Computed values

When Si• with Ge, O and Si back bonds near the interface of HfO2/SiO2 on Si0.75Ge0.25(001) coherently strained to Si (0.6 Å into the Si0.75Ge0.25 from interface 1, the upper (001) face of Si0.75Ge0.25 against SiO2, total charge 0, reaction: Si-H + HCl → Si-Cl + H2) is calculated with r²SCAN (remark: one path at one site in one model; an end point may not be fully relaxed; not checked against measurements), the initial-state energy relative to the isolated neutral passivated site and gas-phase HCl is -0.72 eV, the transition state (TS) energy with the non-interacting neutral passivated defect and HCl gas molecule as the reference is 1.91 eV, the energy of the final configuration relative to an isolated uncharged passivated centre and one HCl molecule in vacuum is -0.25 eV and the ΔE of reaction, isolated reactants to isolated products is -0.47 eV. When Si_2O≡Si dangling bond near the interface in Si(001)/SiO2/HfO2 (0.5 Å into the Si from interface 4, the lower (001) face of Si against SiO2, total charge 0, reaction: Si-H + HCl → Si-Cl + H2) is calculated with RPBE (remark: one path at one site in one model; not checked against measurements), the initial-state energy relative to the isolated neutral passivated site and gas-phase HCl is 0.37 eV, the transition state (TS) energy with the non-interacting neutral passivated defect and HCl gas molecule as the reference is 1.23 eV, the energy of the final configuration relative to an isolated uncharged passivated centre and one HCl molecule in vacuum is 0.04 eV and the ΔE of reaction, isolated reactants to isolated products is -0.49 eV. When a near-interface dangling-bond defect on a Si atom bonded to three O atoms, in SiO2 on (001) silicon (model 2) (2.6 Å into the amorphous SiO2 from interface 1, total charge 0, reaction: Si-H + HCl → Si-Cl + H2) is calculated with RPBE (remark: one path at one site in one model; not checked against measurements), the initial-state energy relative to the isolated neutral passivated site and gas-phase HCl is 0.59 eV, the transition state (TS) energy with the non-interacting neutral passivated defect and HCl gas molecule as the reference is 2.71 eV, the energy of the final configuration relative to an isolated uncharged passivated centre and one HCl molecule in vacuum is 0.48 eV and the ΔE of reaction, isolated reactants to isolated products is 0.27 eV. When a Si dangling bond (backed by two N and one O) near the interface of Si4O5N2 on Si(001) (1.9 Å into the amorphous Si4O5N2 from interface 1, total charge 0, reaction: Si-H + HCl → Si-Cl + H2) is calculated with r2SCAN+rVV10 (remark: one path at one site in one model; not checked against measurements), the initial-state energy relative to the isolated neutral passivated site and gas-phase HCl is -0.42 eV, the transition state (TS) energy with the non-interacting neutral passivated defect and HCl gas molecule as the reference is 1.34 eV, the energy of the final configuration relative to an isolated uncharged passivated centre and one HCl molecule in vacuum is -0.72 eV and the ΔE of reaction, isolated reactants to isolated products is -0.62 eV. When a Si dangling bond (backed by two C and one N) near the interface of nitrided SiO2 on 4H-SiC(11-20) (0.6 Å into the 4H-SiC from interface 1, total charge 0, reaction: Si-H + HCl → Si-Cl + H2) is calculated with HISS (remark: one path at one site in one model; not checked against measurements), the initial-state energy relative to the isolated neutral passivated site and gas-phase HCl is 1.46 eV, the transition state (TS) energy with the non-interacting neutral passivated defect and HCl gas molecule as the reference is 2.32 eV, the energy of the final configuration relative to an isolated uncharged passivated centre and one HCl molecule in vacuum is 0.48 eV and the ΔE of reaction, isolated reactants to isolated products is -0.47 eV.